Rb2S3 (rubidium trisulfide) (space group Cmc21, #36) was studied in r2SCAN+rVV10 and r2SCAN, where its single-crystal elastic constant C44 equals 9.0 GPa, its single-crystal elastic constant C55 equals 12.8 GPa and its single-crystal elastic constant C66 equals 13.9 GPa. SrCaCrNbO6 (space group Pc) was studied in r2SCAN+U and HSE06, where its single-crystal elastic constant C11 equals 303 GPa, its single-crystal elastic constant C12 equals 125 GPa, its single-crystal elastic constant C13 equals 115 GPa, its single-crystal elastic constant C22 equals 299 GPa, its single-crystal elastic constant C23 equals 102 GPa and its single-crystal elastic constant C33 equals 324 GPa. Within r²SCAN, Lu7YO12 (space group I212121, #24) is found to have a single-crystal elastic constant C44 of 81.3 GPa, a single-crystal elastic constant C55 of 82.0 GPa and a single-crystal elastic constant C66 of 82.6 GPa. Co(IO3)2 (cobalt(II) iodate) (space group P21, #4) was studied in r2SCAN and HSE06, where its single-crystal elastic constant C44 equals 30.4 GPa, its single-crystal elastic constant C55 equals 30.7 GPa, its single-crystal elastic constant C66 equals 19.3 GPa, its single-crystal elastic constant C15 equals 1.3 GPa, its single-crystal elastic constant C25 equals -0.6 GPa and its single-crystal elastic constant C35 equals 0.0 GPa. Within r2SCAN+U and HSE06, BaMo2O3(PO4)(P2O7) (space group Cc, #9) is found to have a single-crystal elastic constant C44 of 31.0 GPa, a single-crystal elastic constant C55 of 48.0 GPa, a single-crystal elastic constant C66 of 41.5 GPa, a single-crystal elastic constant C15 of -1.5 GPa, a single-crystal elastic constant C25 of 1.2 GPa and a single-crystal elastic constant C35 of 21.2 GPa. Within r²SCAN, BaGaGeH (space group P3m1) is found to have a single-crystal elastic constant C11 of 122 GPa, a single-crystal elastic constant C12 of 22.5 GPa, a single-crystal elastic constant C13 of 24.2 GPa, a single-crystal elastic constant C33 of 71.2 GPa, a single-crystal elastic constant C44 of 41.4 GPa and a single-crystal elastic constant C14 of -17.6 GPa. Within r²SCAN, α-beryllium sulfate is found to have a single-crystal elastic constant C16 of -3.6 GPa. Within r²SCAN, brownmillerite Sr2In2O5 (space group Ima2, #46) is found to have a single-crystal elastic constant C44 of 44.4 GPa, a single-crystal elastic constant C55 of 44.7 GPa and a single-crystal elastic constant C66 of 49.0 GPa. Within r²SCAN, Li2In2SiS6 (space group Cc, #9) is found to have a single-crystal elastic constant C11 of 60.6 GPa, a single-crystal elastic constant C12 of 22.2 GPa, a single-crystal elastic constant C13 of 16.9 GPa, a single-crystal elastic constant C22 of 42.9 GPa, a single-crystal elastic constant C23 of 15.1 GPa and a single-crystal elastic constant C33 of 65.3 GPa. Within r²SCAN, Ca3Lu4O9 (space group R3, #146) is found to have a single-crystal elastic constant C15 of -2.1 GPa. Within r2SCAN+U and HSE06, Mg2NbVO6 (space group R3) is found to have a single-crystal elastic constant C15 of 6.3 GPa. Within r2SCAN+rVV10 and r2SCAN, AgAlGeTe4 (space group I-4, #82) is found to have a single-crystal elastic constant C16 of -0.4 GPa. Ca4Hf4O11 (space group Pm, #6) was studied in r²SCAN, where its single-crystal elastic constant C44 equals 89.4 GPa, its single-crystal elastic constant C55 equals 108 GPa, its single-crystal elastic constant C66 equals 79.4 GPa, its single-crystal elastic constant C15 equals 0.2 GPa, its single-crystal elastic constant C25 equals 1.1 GPa and its single-crystal elastic constant C35 equals -0.7 GPa. SrNiC2 (space group Amm2, #38) was studied in r²SCAN, where its single-crystal elastic constant C11 equals 152 GPa, its single-crystal elastic constant C12 equals 46.0 GPa, its single-crystal elastic constant C13 equals 52.9 GPa, its single-crystal elastic constant C22 equals 272 GPa, its single-crystal elastic constant C23 equals 78.6 GPa and its single-crystal elastic constant C33 equals 229 GPa. Bi4Se3S3 (space group Pmc21) was studied in r2SCAN+rVV10 and r2SCAN, where its single-crystal elastic constant C11 equals 86.0 GPa, its single-crystal elastic constant C12 equals 29.8 GPa, its single-crystal elastic constant C13 equals 23.8 GPa, its single-crystal elastic constant C22 equals 67.0 GPa, its single-crystal elastic constant C23 equals 20.7 GPa and its single-crystal elastic constant C33 equals 40.8 GPa. Within r²SCAN, LuY7O12 (space group I212121) is found to have a single-crystal elastic constant C44 of 75.1 GPa, a single-crystal elastic constant C55 of 75.7 GPa and a single-crystal elastic constant C66 of 76.1 GPa.